Computed values

Ca/Si co-substituted wurtzite GaN with cation-site fractions of 8.33% Ca and 8.33% Si, (0001) film at 0% biaxial strain, one quasi-random Ga40Ca4Si4N48 cell by DFT (LDA) (remark: not checked against measurements) => basal-plane static dielectric constant at fixed strain 10.28, static dielectric constant along c at fixed strain 11.25
wurtzite GaN with Ca on 16.7% of the cation sites and Zr on 16.7% of the cation sites, (0001) film at -2% biaxial strain, one quasi-random Ga32Ca8Zr8N48 cell by DFT-PBEsol (remark: not checked against measurements) => basal-plane static dielectric constant at fixed strain 12.05, static dielectric constant along c at fixed strain 14.01
gallium-doped wurtzite Zn0.67Mg0.33O (4.17% of the cation sites) with 2.08% compensating cation vacancies, stress-free, one quasi-random Zn29Mg16Ga2O48 cell by DFT-r2SCAN (remark: not checked against measurements) => basal-plane static dielectric constant at fixed strain 7.39, static dielectric constant along c at fixed strain 8.73
Ca/Ti co-substituted wurtzite Al0.67Sc0.33N with cation-site fractions of 8.33% Ca and 8.33% Ti, stress-free, one quasi-random Al24Sc16Ti4Ca4N48 cell by r2SCAN+rVV10 => basal-plane static dielectric constant at fixed strain 10.49, static dielectric constant along c at fixed strain 15.25